Simulation summary

Task: estimate the rev-vdW-DF2//r²SCAN+rVV10 result for the reaction Cu-[C4H11Si]* + HfCl4 → Cu-HfCl3* + [C4H11Si]Cl at a full inhibitor layer of butylsilane (bound by SiH3(nBu) → SiC4H11* + ½ H2; 6.1 per nm²), less one molecule per cell, on bare (111) face of copper (1.48 nm² cell) (remark: not checked against measurements).
Answer: adsorbed-product state energy with respect to the isolated reactants 1.64 eV and energy of the separated products relative to the separated reactants 0.89 eV

Q: What does transition-state theory on r²SCAN+rVV10 give for the reaction [C6H6N]* + MoCl5 → Cl* + [C6H6N]MoCl4 at a full inhibitor layer of aniline (bound by aniline + OH* → C6H6N* + H2O; 4.9 per nm²), less one molecule per cell, on hydroxyl-covered wurtzite ZnO(0001) (bridging OH coverage 5.6 nm⁻²) (1.44 nm² cell, gas at 10 Pa) (remark: not checked against measurements; from a constrained structure, not a true saddle; the adsorbed precursor is ionized, so this holds only at about one per cell; the polar slab has an unscreened field; the reference layer relaxed to a lower form; with estimated vibrations)?
A: The activation energy of the reaction from the adsorbed state, from the local Arrhenius slope at 400 °C is 1.18 eV, the log10 of the prefactor of the reaction from the adsorbed state in s⁻¹ at 400 °C is 12.0 and the log10(k/s⁻¹) from the adsorbed state at 400 °C is 3.2.

Task: estimate the transition-state theory on optB88-vdW//r²SCAN+rVV10 result for tricarbonyl(trimethylenemethane)ruthenium adsorbed on a full inhibitor layer of benzoic acid (bound by PhCOOH + OH* → C7H5O2* + H2O; 3.4 per nm²), less one molecule per cell, on amorphous SiO2 with 4.1 OH per nm² (1.45 nm² cell) (remark: not checked against measurements; one patch of a glass that a learned potential made; the slab has a lower form; with estimated vibrations).
Answer: molecular desorption activation energy from the local Arrhenius slope at 250 °C 0.97 eV, common logarithm of k_des in s⁻¹ for the molecularly adsorbed species leaving intact at 150 °C 6.0, common logarithm of k_des in s⁻¹ for the molecularly adsorbed species leaving intact at 250 °C 8.2 and common logarithm of k_des in s⁻¹ for the molecularly adsorbed species leaving intact at 350 °C 9.7

Q: What does transition-state theory on optB88-vdW//r²SCAN+rVV10 give for the reaction [C2H3O2]* + CoCp2 → C5H5* + [C2H3O2]Co(C5H5)* (CoCp2 = bis(cyclopentadienyl)cobalt) at a full inhibitor layer of acetic acid (bound by AcOH → C2H3O2* + ½ H2; 6.8 per nm²) on bare (0001) face of cobalt (1.47 nm² cell, gas at 10 Pa) (remark: not checked against measurements; a structure isn't fully relaxed; from a constrained structure, not a true saddle; its electronic state is in doubt; with estimated vibrations)?
A: The log10(k/s⁻¹) from the adsorbed state at 250 °C is -24.4.

Q: What does transition-state theory on rev-vdW-DF2//r²SCAN+rVV10 (no better than guessing on published processes) give for the initial uptake of tricarbonyl(trimethylenemethane)ruthenium with no inhibitor on bare WC(0001), ending in W versus amorphous SiO2 with 4.1 OH per nm² (precursor at 10 Pa) (remark: this method missed its lab check on sticking probabilities; first steps on ideal surfaces, not a film's selectivity; one patch of a glass that a learned potential made; the limits are for a further step that takes 1 s or no time; the reference surface relaxed to a lower form; the slab has a lower form; this approach missed its lab check on selectivity; uptake on WC(0001) may be too high)?
A: The lower limit of lg(r_WC(0001)/r_SiO2) at 250 °C is 7.9, the lower limit of lg(r_WC(0001)/r_SiO2) at 350 °C is 7.5, the upper bound of the log10 uptake-rate ratio of WC(0001) to SiO2 at 250 °C is 10.3 and the upper bound of the log10 uptake-rate ratio of WC(0001) to SiO2 at 350 °C is 11.6.

Task: estimate the rev-vdW-DF2//r²SCAN+rVV10 result for the reaction [C6H6N]* + ZrCp(NMe2)3 → NMe2* + [C6H6N]Zr(C5H5)(NMe2)2* (ZrCp(NMe2)3 = (cyclopentadienyl)tris(dimethylamido)zirconium) at a full inhibitor layer of aniline (bound by aniline → C6H6N* + ½ H2; 4.5 per nm²), less one molecule per cell, on bare TiN(100) slab (1.78 nm² cell) (remark: not checked against measurements; a product has no bond to the surface, and might desorb; other bonds change too).
Answer: adsorbed-product state energy with respect to the isolated reactants -0.54 eV

Q: What does transition-state theory on r²SCAN+rVV10 give for the reaction O-H* + Hf(NMe2)4 → O-Hf(NMe2)3* + HNMe2 (Hf(NMe2)4 = tetrakis(dimethylamido)hafnium) on hydroxylated rutile SnO2(110) with terminal and bridging OH at 4.7 and 4.7 per nm² respectively (1.29 nm² cell, gas at 10 Pa) (remark: this method missed its lab check on sticking probabilities; a lower, reacted state exists; an electron probably moves on adsorption; an upper limit; includes a surface proton's move; no saddle was found; sensitive to the slab's thickness)?
A: The log10 of the site-normalised net rate (s⁻¹) at 150 °C, parallel reactions not considered is 4.1, the log10 of the site-normalised net rate (s⁻¹) at 250 °C, parallel reactions not considered is 4.1, the log10 of the site-normalised net rate (s⁻¹) at 350 °C, parallel reactions not considered is 4.0 and the log10 of the site-normalised net rate (s⁻¹) at 450 °C, parallel reactions not considered is 4.0.

Q: What does r²SCAN+rVV10 give for the reaction [C4H9S]* + ZnEt2 → Et* + [C4H9S]ZnEt (ZnEt2 = diethylzinc) at a full inhibitor layer of butanethiol (bound by BuSH + OH* → C4H9S* + H2O; 3.3 per nm²) on a-HfO2 (6.7 OH/nm²) (1.19 nm² cell) (remark: not checked against measurements; in the adsorbed product the ligand only bridges to the surface; one patch of a glass that a learned potential made)?
A: The adsorbed-product state energy with respect to the isolated reactants is -0.28 eV.

Q: What does optB88-vdW//r²SCAN+rVV10 give for the reaction HfCp(NMe2)3 → Hf(NMe2)3* + C5H5* (HfCp(NMe2)3 = (cyclopentadienyl)tris(dimethylamido)hafnium) on bare WC(0001), ending in W (0.88 nm² cell) (remark: not checked against measurements)?
A: The reaction energy with the products still adsorbed and the surface annealed, referenced to the separated reactants is -2.68 eV.

Q: What does transition-state theory on r²SCAN+rVV10 give for the reaction Mo(NtBu)2(NMe2)* + H2 → MoH(NtBu)(NHtBu)(NMe2)* on amorphous MoO3 with 4.1 OH per nm² (a model of molybdenum's native oxide), carrying the product of O-H* + Mo(NtBu)2(NMe2)2 → O-Mo(NtBu)2(NMe2)* + HNMe2 (1.46 nm² cell, gas at 10 Pa) (remark: not checked against measurements; from a constrained structure, not a true saddle; one patch of a glass that a learned potential made; the product can fall back, so it assumes a further step that takes 1 s; with estimated vibrations)?
A: The log10 of the site-normalised net rate (s⁻¹) at 150 °C, parallel reactions not considered is -9.9, the log10 of the site-normalised net rate (s⁻¹) at 250 °C, parallel reactions not considered is -7.3, the log10 of the site-normalised net rate (s⁻¹) at 350 °C, parallel reactions not considered is -7.2 and the log10 of the site-normalised net rate (s⁻¹) at 450 °C, parallel reactions not considered is -7.6.

Q: What does transition-state theory on r²SCAN+rVV10 give for the reaction Ru(cymene)(chd) → Ru(cymene)* + chd (Ru(cymene)(chd) = (1,3-cyclohexadiene)(p-cymene)ruthenium) on m-ZrO2(-111) hydroxylated with 4.5 bridging OH nm⁻² (1.33 nm² cell, gas at 10 Pa) (remark: not checked against measurements; other bonds change too)?
A: The kB T² d ln k_des/dT for the gaseous product at 250 °C is 0.53 eV, the log₁₀ of the Arrhenius prefactor for desorption of the gaseous reaction product, in s⁻¹, at 250 °C is 16.2 and the log10 of the desorption rate constant of the gaseous product in s⁻¹ at 250 °C is 11.1.

Task: estimate the RPBE//r²SCAN+rVV10 result for the reaction C2H5S* → C2H5* + S* at a full inhibitor layer of diethyl sulfide (bound by Et2S → C2H5S* + C2H5*; 2.5 per nm²) on bare Ru(0001) (1.57 nm² cell) (remark: r2SCAN+rVV10 missed its lab check on layers' densities and losses).
Answer: activation energy Ea 0.73 eV